DFT results

r2SCAN+rVV10 predicts that SrSnSe₂ (Pmm2) has a formation energy per atom of -1.41 eV atom⁻¹.
r2SCAN gives calcite-type ytterbium borate (remark: the magnetic order is undecided) a site magnetic moment (max.) of 0.93 μB, a saturation magnetisation μ_0M_s of 0.20 T and an energetic preference for ferromagnetism over the lowest-lying alternative ordering of 1 meV per magnetic atom.
HSE06 predicts that K5AgP2 (R-3m) has a theoretical direct band gap of 1.90 eV.
PBE gives TaWB (Cmcm) a shear modulus μ of 179.6 GPa and a modulus of elasticity of 448 GPa.